First-principles data

Hf3Ir (I-42m) by r2SCAN+rVV10 (remark: the magnetic order is undecided) => highest magnetic moment on any atom 0.07 μ_B, saturation magnetisation μ_0M_s 0.02 T, spin polarization ratio at the Fermi energy (absolute value) 7 %, lowest energy among non-FM spin configurations, referenced to FM 1 meV per magnetic atom
Mn3Pt7 (C2/m, monoclinic) by r2SCAN => highest magnetic moment on any atom 4.11 μ_B, saturation magnetisation μ_0M_s 0.00 T, spin polarization ratio at the Fermi energy (absolute value) 0.00 %, lowest energy among non-FM spin configurations, referenced to FM -68 meV per magnetic atom
Li2CoO2 (P-3m1, trigonal) by r2SCAN+U => highest magnetic moment on any atom 2.63 μ_B, saturation magnetisation μ_0M_s 0.00 T, lowest energy among non-FM spin configurations, referenced to FM -1 meV per magnetic atom
CrTiTe4 (C2/m, monoclinic) by r2SCAN (remark: the magnetic order is undecided) => highest magnetic moment on any atom 2.99 μ_B, saturation magnetisation μ_0M_s 0.18 T, spin polarization ratio at the Fermi energy (absolute value) 34 %, lowest energy among non-FM spin configurations, referenced to FM 1 meV per magnetic atom